* Ba4Br2C2ClIN4 (P1): HSE06 hybrid DFT calculated band gap Eg 4.9 eV
* In2Pu (P6/mmm): HSE06 hybrid DFT (remark: not the ground state; doubtful: it relaxed to a cell whose proportions differ from the given one's by over 8%) total magnetic moment per atom 2.0 μB per atom
* Au2NiPd3Sn8 (Pm): PET-OMat-S (machine-learned potential) lowest zone-center optical phonon frequency (negative if imaginary) 38.80 cm-1
* HfS6Se2Zr3 (P3m1): r2SCAN0 calculated direct band gap 2.417 eV, 50th-percentile optical transition energy 6.403 eV
* Ga3N8Sc5 (P2/m): DFT-LDA (remark: doubtful: it includes the strain energy of another functional's geometry) heat of formation -1.5 eV atom⁻¹
* UO2Cl2 (R-3m): HSE06+BSE (remark: doubtful) Eb (lowest direct exciton) 2.358 eV, first bright exciton energy EX 3.026 eV
* Fe8Li3ZnGe4 (I4/mmm): HSE06 hybrid DFT (remark: doubtful: the cell isn't fully relaxed) heat of formation 0.1 eV atom⁻¹
* Ge4NbTi2Zr3 (Amm2), under biaxial strain of -1.6% in the (100) plane: r2SCAN-L calculated band gap Eg 0.0 eV
* Cr3V5 (P4/mmm): DFT-LDA (remark: doubtful: it includes the strain energy of another functional's geometry) heat of formation -0.1 eV atom⁻¹
* PtRu3 (Imm2), shear strain of +3% between the [100] and [010] directions: WC density of states within about 0.2 eV of the Fermi energy 1.087 states/eV per atom, average band velocity magnitude at EF 3.803 10⁵ m/s
* Cd3Pb2S4Se (R3m): r2SCAN meta-GGA directional harmonic mean hole mass ⟨1/mh*⟩⁻¹ 0.445 m0
* Hf5AlRh4 (P4/mmm): PET-OMat-S (machine-learned potential) Voigt–Reuss–Hill shear modulus 37.40 GPa, Hill-averaged Young's modulus 103.9 GPa, C11 195.2 GPa, C12 175.8 GPa, C13 104.9 GPa, C33 240.0 GPa
* Pb4SSe5 (C2/m), constrained to the Sn4Se5S lattice: DFT (PBEsol) average nearest-neighbor distance ⟨dNN⟩ 2.736 angstrom, avg. NN distance at the Pb site (6 neighbors) 2.943 angstrom
* Ag2CdS2Se2Sn (P1): PET-MAD-S 1.6 (machine-learned potential) heat of formation -0.4 eV atom⁻¹
* Pb4S5Zn (I4): WC (remark: doubtful: it includes the strain energy of another functional's geometry) heat of formation -0.6 eV atom⁻¹
* P5Y (P21/m), uniaxial strain ∥ [100]: +3%: r2SCAN meta-GGA elastic strain energy 5.304 meV/atom, applied uniaxial stress (σ > 0 for tension) 2.842 GPa